Formula  System  Method  Remark  Result
SiH₂CH₃* dissociation into CH₃* and SiH₂* on Ni(111)  -  optB88-vdW//rev-vdW-DF2  not checked against measurements  reaction energy with each species adsorbed separately 0.48 eV
amorphous TiO₂ with 4.1 OH per 100 Å² of surface  reaction O-H* + Hf(MeCp)2Me2 → O-Hf(MeCp)Me2* + MeCpH (Hf(MeCp)2Me2 = dimethylbis(methylcyclopentadienyl)hafnium), 1.46 nm² cell  optB88-vdW//r2SCAN+rVV10  not checked against measurements; one patch of a glass that a learned potential made  reaction energy from the separated reactants to the separated products -0.75 eV
amorphous SiBCN containing 8 atomic percent hydrogen (modeled as Si₂₈B₂₄N₅₄C₈H₁₀)  reaction Si-C + HF → Si-F + H-C of one molecule with one Si-C bond, at one 1.82 Å bond picked for a low transition state, with the attacked Si bonded to 3 N and 1 C, and the leaving C to 1 B and 2 Si at angles of 106° and 133° to the bond  r2SCAN+rVV10  this method missed its lab check on reaction energies; the glass is a bond-switching model; other bonds change too; this glass's gap and easiest reactions may be those of defects; the attacked bond doesn't fully break; counted from a lower form of the glass  overall reaction energy from the free gas molecule and guest-free glass to the product (negative if downhill) -1.55 eV
reaction Rh(cod)* → Rh* + cod* on Rh(211)  cod: 1,5-cyclooctadiene  optB88-vdW//rev-vdW-DF2  this method puts whole depositions too far uphill  reaction energy with each species adsorbed separately 0.18 eV
the reaction CH2CHCHCH2O* → CH2CHCHCH2* + O* on Ru(0001)  -  r2SCAN+rVV10//rev-vdW-DF2  not checked against measurements  reaction energy with each species adsorbed separately -1.16 eV
surface reaction NiCl(ads) + H(ads) → Ni(ads) + HCl(ads) on NiAl(110), Al/Ni-terminated  -  RPBE//rev-vdW-DF2  this method puts whole depositions too far uphill  reaction energy with each species adsorbed separately 1.26 eV
SiHCl₃* -> SiCl₃* + H* on RhSi(011) with the MnP structure, Si-terminated, in the b < a < c setting  -  rev-vdW-DF2  not checked against measurements  reaction energy with each species adsorbed separately -0.98 eV
pristine NiSi(010) in the Pnma setting, where b is the smallest lattice parameter  reaction HfCl4 → HfCl3* + Cl* (with further changes of bonds), 1.13 nm² cell  RPBE//r2SCAN+rVV10  not checked against measurements; other bonds change too; the product is barely a minimum; the slab has a lower form  ΔE, separated reactants → adsorbed products 0.10 eV
Mo(CO)₄* dissociation into Mo(CO)₃* and CO* on Mo(111)  -  r2SCAN+rVV10//rev-vdW-DF2  this method puts whole depositions too far uphill  reaction energy with each species adsorbed separately -0.11 eV
amorphous Si₃N₄ with 4.3 NH₂ and 4.3 NH per 100 Å² of surface  reaction N-H* + SiH3Cl → N-SiH2Cl* + H2, 1.16 nm² cell  HSE06-D3(BJ)//r2SCAN+rVV10  not checked against measurements; its edge-sharing tetrahedra may be unusually reactive; one patch of a glass that a learned potential made; other bonds change too; the slab has a lower form  ΔE, separated reactants → adsorbed products -1.26 eV; reaction energy from the separated reactants to the separated products -1.14 eV; energy of desorption of the volatile product 0.12 eV
Al–C₂H₅ scission step Al[MeC(NMe)2](C₂H₅)* → Al[MeC(NMe)2]* + C₂H₅* on RhAl(110) (Al/Rh-terminated)  Me-amd: N,N'-dimethylacetamidinate  RPBE//rev-vdW-DF2  this method puts whole depositions too far uphill  reaction energy with each species adsorbed separately -0.27 eV
CH₃CH(CH₃)NC(CH₂)NCH(CH₃)CH₃* → CH₃CH(CH₃)NCCH₂* + CH₃CH(CH₃)N* on Si-terminated NiSi₂(111)  -  r2SCAN+rVV10//rev-vdW-DF2  not checked against measurements  reaction energy with each species adsorbed separately 0.76 eV
bare W(110)  reaction C6H6N* + H2O → aniline + OH* at a full inhibitor layer of aniline (bound by aniline → C6H6N* + ½ H2; 2.0 per nm²), 1.48 nm² cell  r2SCAN+rVV10  this method missed its lab check on layers' densities and losses  ΔE, separated reactants → adsorbed products -1.16 eV; reaction energy from the separated reactants to the separated products 1.71 eV; energy of desorption of the volatile product 2.87 eV
dissociation of adsorbed Al(N(CH₃)₂)Cl into adsorbed AlCl and N(CH₃)₂ on Al-terminated Al₃Ti(110)  -  rev-vdW-DF2  this method puts whole depositions too far uphill  reaction energy with each species adsorbed separately 0.44 eV
dissociation step OH(a) → H(a) + O(a) on Ni₂Si(100) (δ phase, Ni termination, b < a < c)  -  r2SCAN+rVV10//rev-vdW-DF2  not checked against measurements  reaction energy with each species adsorbed separately 0.11 eV
clean Cu(111)  reaction [CH3S]* + Ru(EtCp)2 → EtCp* + [CH3S]Ru(EtCp)* (Ru(EtCp)2 = bis(ethylcyclopentadienyl)ruthenium) at a full inhibitor layer of methanethiol (bound by MeSH → CH3S* + ½ H2; 6.1 per nm²), 1.48 nm² cell  rev-vdW-DF2//r2SCAN+rVV10  not checked against measurements; a product has no bond to the surface, and might desorb  ΔE, separated reactants → adsorbed products 1.01 eV